Calculated properties

BaAl2Se4 (space group Cccm) was studied in r2SCAN+rVV10, where its shear modulus equals 19 GPa and its Young's modulus equals 49 GPa.
Within r2SCAN+rVV10, GdAgMg8Hg22Te32 (space group P-42m) is found to have a shear modulus of 12 GPa and a Young's modulus of 33 GPa.
Within DFT (r2SCAN), HgMnTeO6 (space group P312) is found to have a shear modulus of 37 GPa and a Young's modulus of 101 GPa.
Within r2SCAN+rVV10, SnSbTe3 (space group P21/m) is found to have a shear modulus of 11 GPa and a Young's modulus of 30 GPa.
Within DFT (r2SCAN), half-Heusler LuPtSb (space group F-43m) is found to have a shear modulus of 56 GPa and a Young's modulus of 145 GPa.
Sc2TeSe2 (space group R-3m) was studied in r2SCAN+rVV10, where its shear modulus equals 22 GPa and its Young's modulus equals 55 GPa.
Ni4GaGe (space group Pmn21) was studied in DFT (r2SCAN), where its shear modulus equals 69 GPa and its Young's modulus equals 185 GPa.
Within r2SCAN+rVV10, RbSeS (space group C2/c) is found to have a shear modulus of 4 GPa and a Young's modulus of 12 GPa.
Within r2SCAN+rVV10, Cu6TeS2 (space group Fd-3m) is found to have a shear modulus of 29 GPa and a Young's modulus of 78 GPa.
Within DFT (r2SCAN), Hf3Si2N6 (space group R-3m) is found to have a shear modulus of 160 GPa and a Young's modulus of 401 GPa.
Within r2SCAN+rVV10, AgZnAlTe3 (space group Cm) is found to have a shear modulus of 19 GPa and a Young's modulus of 51 GPa.
Sc6GeTe5 (space group C2/m) was studied in r2SCAN+rVV10, where its shear modulus equals 39 GPa and its Young's modulus equals 99 GPa.
TiV12N3 (space group P-1) was studied in DFT (r2SCAN), where its shear modulus equals 89 GPa and its Young's modulus equals 235 GPa.
Within DFT (r2SCAN), NaLaSi4 (space group P-3m1) is found to have a shear modulus of 32 GPa and a Young's modulus of 80 GPa.
Within DFT (r2SCAN), LiCu3Co6O12 (space group P-31m) is found to have a shear modulus of 50 GPa and a Young's modulus of 130 GPa.
iron palladium (space group P4/mmm) was studied in DFT (r2SCAN), where its shear modulus equals 46 GPa and its Young's modulus equals 126 GPa.
BaMgCdTe3 (space group Cmcm) was studied in DFT (r2SCAN), where its shear modulus equals 9 GPa and its Young's modulus equals 25 GPa.
Within DFT (r2SCAN), CrHg8P15 (space group P3m1) is found to have a shear modulus of 14 GPa and a Young's modulus of 35 GPa.
Within DFT (r2SCAN), Hf3Pd2Te (space group I4/mmm) is found to have a shear modulus of 17 GPa and a Young's modulus of 42 GPa.
ThZr2Ge2N (space group Pmmn) was studied in DFT (r2SCAN), where its shear modulus equals 85 GPa and its Young's modulus equals 213 GPa.
Within r2SCAN+rVV10, RbScAl4CTeSe5 (space group Cm) is found to have a shear modulus of 32 GPa and a Young's modulus of 83 GPa.
Hf3AlC2 (space group R-3m) was studied in DFT (r2SCAN), where its shear modulus equals 132 GPa and its Young's modulus equals 313 GPa.
Ca2HfO4 (space group Pbca) was studied in DFT (r2SCAN), where its shear modulus equals 67 GPa and its Young's modulus equals 173 GPa.
Within DFT (r2SCAN), NiWN2 (space group P63/mmc) is found to have a shear modulus of 161 GPa and a Young's modulus of 408 GPa.
K3Cu3Nb2O2Te6 (space group I213) was studied in DFT (r2SCAN), where its shear modulus equals 7 GPa and its Young's modulus equals 20 GPa.
SrIF (space group P4/nmm) was studied in r2SCAN+rVV10, where its shear modulus equals 17 GPa and its Young's modulus equals 41 GPa.
KBaMn3As3 (space group P4/nmm) was studied in r2SCAN+rVV10, where its shear modulus equals 26 GPa and its Young's modulus equals 65 GPa.
CdBeTe2 (space group I-42d) was studied in r2SCAN+rVV10, where its shear modulus equals 24 GPa and its Young's modulus equals 63 GPa.
Within DFT (r2SCAN), ordered Cs2Ge0.5Si0.5As2 (space group I222) is found to have a shear modulus of 7 GPa and a Young's modulus of 19 GPa.
Within r2SCAN+rVV10, Pr3SbSe3 (space group C2) is found to have a shear modulus of 39 GPa and a Young's modulus of 97 GPa.
SnSb6 (space group R-3m) was studied in r2SCAN+rVV10, where its shear modulus equals 29 GPa and its Young's modulus equals 75 GPa.
Within r2SCAN+U, Ag2MoO5 (space group P-1) is found to have a shear modulus of 21 GPa and a Young's modulus of 58 GPa.